First-principles data

Formula, Space group, System, Functional, Remark, Result
Sc2CuS, Cmcm, -, HSEsol, -, DOS near E_F (about ±0.2 eV) 0.395 states/eV per atom
Al4NiPtRu2(110) surface, "P4mm, no. 99", 8.5 Å thin film, HSE06, doubtful, DOS near E_F (about ±0.2 eV) 0.234 states/eV per atom
Mg5Au4Ge, P4/mmm, "(110) surface, 9.2 Å film", r²SCAN, -, DOS near E_F (about ±0.2 eV) 0.343 states/eV per atom
ZnIrLa, -, "(11-20) film, thickness ≈ 11 Å, Pt substituted for the outermost Ir", r²SCAN, -, DOS near E_F (about ±0.2 eV) 0.627 states/eV per atom
Au3Hf2(100) surface, "P4/nmm, no. 129", 3.5 Å thin film, TM, -, DOS near E_F (about ±0.2 eV) 0.886 states/eV per atom
AlMg2Ca3(110) surface, "P4/mmm, no. 123", 5.4 Å thin film, mTASK, -, DOS near E_F (about ±0.2 eV) 0.635 states/eV per atom
RhIr5(110) surface, "Amm2, no. 38", 6.9 Å thin film, GAM, -, DOS near E_F (about ±0.2 eV) 1.386 states/eV per atom
RuNiCaGe2(100) surface, "I-4m2, no. 119", 6.0 Å thin film, r²SCAN, -, DOS near E_F (about ±0.2 eV) 0.625 states/eV per atom
GaPdO2(11-20) surface, "R-3m, no. 166", 13.2 Å thin film, r²SCAN, -, DOS near E_F (about ±0.2 eV) 0.135 states/eV per atom
GaCu2Ca2, "C2/c, no. 15", -, r²SCAN+D4, -, DOS near E_F (about ±0.2 eV) 0.542 states/eV per atom
Al4Cr(100) surface, "I4/m, no. 87", 9.7 Å thin film, PBEsol, -, DOS near E_F (about ±0.2 eV) 0.561 states/eV per atom; spin polarization ratio near the Fermi energy -10.43 %; largest local magnetic moment (spin contribution) 2.093 μB
HfTiFeIr, F-43m, -, MS-PBEl, -, DOS near E_F (about ±0.2 eV) 0.482 states/eV per atom; ⟨v_F⟩ 3.996 10⁵ m/s; spin polarization ratio near the Fermi energy 48.55 %; largest local magnetic moment (spin contribution) 1.580 μB
Ti4MoIr5, P4/mmm, -, rev-vdW-DF2, -, DOS near E_F (about ±0.2 eV) 0.956 states/eV per atom
In2NiPt3La2, "P3m1, no. 156", -, HISS, -, DOS near E_F (about ±0.2 eV) 0.393 states/eV per atom
Hf5CN4(100) surface, "C2/m, no. 12", 13.9 Å thin film, r²SCAN+SOC, -, DOS near E_F (about ±0.2 eV) 0.263 states/eV per atom
Ta3Nb2C5, Immm, "(010) surface, 8.9 Å film", PBEsol, -, DOS near E_F (about ±0.2 eV) 0.335 states/eV per atom
RhNb, -, "(101) film, around 11 Å in thickness", HSEsol, -, DOS near E_F (about ±0.2 eV) 0.513 states/eV per atom
Sn2NbS6, "R-3, no. 148", -, r²SCAN, -, DOS near E_F (about ±0.2 eV) 0.253 states/eV per atom
Cu4Au, "Immm, no. 71", -, LDA, -, DOS near E_F (about ±0.2 eV) 0.292 states/eV per atom
InCuAgPd2(11-20) surface, "R3m, no. 160", 8.7 Å thin film, HSE06, "doubtful: the cells may differ in a second way, such as a distortion that only some of them made, so their differences needn't come from the stated change", DOS near E_F (about ±0.2 eV) 0.285 states/eV per atom
ordered GaP0.5As0.5, -, "(0001) film, thickness ≈ 13 Å, In substituted for the outermost Ga", r²SCAN, -, DOS near E_F (about ±0.2 eV) 0.660 states/eV per atom
Cu2RuY8, -, "(110) film, thickness ≈ 10 Å, indices referred to the ordered cell, Gd substituted for the outermost Y", r²SCAN, -, DOS near E_F (about ±0.2 eV) 0.898 states/eV per atom; spin polarization ratio near the Fermi energy 8.26 %; largest local magnetic moment (spin contribution) 7.273 μB
MoZrHf(100) surface, "I4mm, no. 107", 6.7 Å thin film, HSE06, -, DOS near E_F (about ±0.2 eV) 0.919 states/eV per atom
Ga2V6C, "I4/mmm, no. 139", -, SG4, -, DOS near E_F (about ±0.2 eV) 0.842 states/eV per atom
InY2N, "Cmcm, no. 63", -, PBEsol, -, DOS near E_F (about ±0.2 eV) 0.653 states/eV per atom; VRH shear modulus G 61.59 GPa; Hill Young's modulus E_H 151.2 GPa; Poisson's ratio from the Hill-averaged bulk and shear moduli 0.228; longitudinal wave velocity of the polycrystalline aggregate 5.213 km/s; transverse wave speed c_T in a polycrystalline solid 3.096 km/s
Al5Rh4Ru(110) surface, "P4/mmm, no. 123", 4.2 Å thin film, r²SCAN, -, DOS near E_F (about ±0.2 eV) 0.614 states/eV per atom
ZnAgMn(110) surface, "P4/nmm, no. 129", 5.9 Å thin film, r²SCAN, -, DOS near E_F (about ±0.2 eV) 0.516 states/eV per atom
SnAu2Mg, "Fm-3m, no. 225", -, MVS, -, DOS near E_F (about ±0.2 eV) 0.268 states/eV per atom; ⟨v_F⟩ 11.16 10⁵ m/s
HfTi2Ga2, P4/mbm, "(100) surface, 14.4 Å film", rev-vdW-DF2, -, DOS near E_F (about ±0.2 eV) 1.175 states/eV per atom
TiLaO3, "C2/m, no. 12", -, AM05, -, DOS near E_F (about ±0.2 eV) 0.276 states/eV per atom
Ni7As2Te(100) surface, "I4/mmm, no. 139", 3.8 Å thin film, HSE06, -, DOS near E_F (about ±0.2 eV) 0.349 states/eV per atom
AlCuNiIr(110) surface, "F-43m, no. 216", 4.1 Å thin film, r²SCAN, -, DOS near E_F (about ±0.2 eV) 0.914 states/eV per atom